Simulation summary

polar orthorhombic HfO2 (#29), tantalum atom occupying a hafnium lattice site adjacent to a scandium atom occupying a hafnium lattice site (TaHf–ScHf), charge +1, spin 1/2, about C1 symmetry, nucleus: O with 3 Hf at 2.04 to 2.15 Å, 2.75 Å from the atom with the most spin | HSE06 (remark: the electron may be partly the host's own) | principal ¹⁷O hyperfine value (smallest in size) -0.39 MHz | principal ¹⁷O hyperfine value (middle in size) -0.49 MHz | principal ¹⁷O hyperfine value (largest in size) -14.4 MHz | core-polarization part of the isotropic ¹⁷O hyperfine coupling 3.65 MHz
La atom occupying an Ir site in amorphous Ir45Ta55, mean over sites | r²SCAN (remark: not checked against measurements; a learned potential made the glass; only 2 sites gave a value) | substitution energy (against bulk La and bulk Ir) 3.99 eV
aqueous H2O2 etch step on an oxidized Hf nitride surface (cluster HfF3-NHHf(OH)3, Hf-N bond broken, O-O bond kept), 3 further explicit waters, etchant at 1 mol/L, a path on which the metal first binds the new group | ωB97M-V/SMD//B3LYP-D4 (remark: this method missed its lab check; includes the metal's uptake of water; the metal may hold too few waters; forms with a further bridge, which can be much lower, were left out) | Gibbs energy of the reactant complex relative to the separated reactants (25 °C) -180.7 kJ/mol | Gibbs energy of the first transition state relative to the separated reactants (Hf-O forms, 25 °C) -159.9 kJ/mol | Gibbs energy of the first intermediate relative to the separated reactants (with the bond whole and a new group other than water on the metal, 25 °C) -193.0 kJ/mol | Gibbs energy of the second transition state relative to the separated reactants (H transfer, 25 °C) -191.1 kJ/mol | Gibbs energy of the second intermediate relative to the separated reactants (with the bond whole and a new group other than water on the metal, 25 °C) -214.0 kJ/mol | Gibbs energy of the third transition state relative to the separated reactants (Hf-N breaks, 25 °C) -141.0 kJ/mol
GaAlAs2 (P-4m2) with C on 3.12% of the As sites (6.8×10²⁰ cm⁻³), ordered alloy, periodic array of neutral dopants, at the undoped r2SCAN lattice, no spin-orbit coupling | HSE06 on r2SCAN geometries (remark: not checked against measurements) | Fermi level below the valence band edge (undoped host with as many holes in rigid bands) 0.188 eV | density of states at the Fermi level (undoped host with as many holes in rigid bands) 5.7e+21 per eV per cm³
zinc-blende GaAs (F-43m), Zn on Ga's site next to a vacancy of As, in its lowest form at each charge | HSE06 | transition level above the valence band top at a hydrostatic volume change of -1.5% (+2/0) 0.238 eV | transition level above the valence band top at a hydrostatic volume change of +1.5% (+2/0) 0.443 eV | transition level above the valence band top at -2% biaxial strain in the (001) plane in the most favourable orientation (+2/0) 0.043 eV | transition level above the valence band top at +2% biaxial strain in the (001) plane in the most favourable orientation (+2/0) 0.331 eV | transition level above the valence band top at -1% strain under uniaxial stress along [110] in the most favourable orientation (+2/0) 0.212 eV | transition level above the valence band top at +1% strain under uniaxial stress along [110] in the most favourable orientation (+2/0) 0.342 eV
CO adsorbed on Ge(111)-(1×1)-H with monolayer H termination of the top Ge atoms, coverage 0.80 per nm², intact | RPBE-D3//r2SCAN+rVV10 (remark: not checked against measurements) | adsorption energy (negative if bound) -0.09 eV
amorphous gallium zinc oxide with an atomic Ga:Zn ratio of 1:5, Zn atom (bonded to 4 O; to 5 O without the defect; 2.27 Å from the defect) at an O vacancy holding one H (charge +1; as H on metal; the missing O was bonded to 1 Ga and 3 Zn; nearest metals Ga at 1.7 Å, Zn at 2.0 Å, Zn at 2.3 Å, Zn at 2.4 Å and Zn at 3.4 Å) | HSE06 on r2SCAN geometries (remark: such values missed their lab check; a learned potential made the glass) | quadrupole coupling C_Q of ⁶⁷Zn -30.6 MHz
antiparallel heterostructure with CdI2-type ZnCl2 as the upper layer and HfS2 as the lower layer, AbC BaC stacked, sites lettered from the bottom, anions in capitals, strained to a common lattice | LDA (remark: not checked against measurements) | valence band maximum relative to the vacuum above -6.231 eV | conduction band minimum relative to the vacuum above -5.435 eV